Computed values

HSEsol run on PtCu2Al (space group #10) finished: mean density of states in a window of roughly ±0.2 eV centred on EF = 0.235 states/eV per atom, mean Fermi speed = 8.674 10⁵ m/s
MS2 run on AuSn2 (space group R-3m) finished: mean density of states in a window of roughly ±0.2 eV centred on EF = 0.499 states/eV per atom, mean Fermi speed = 9.495 10⁵ m/s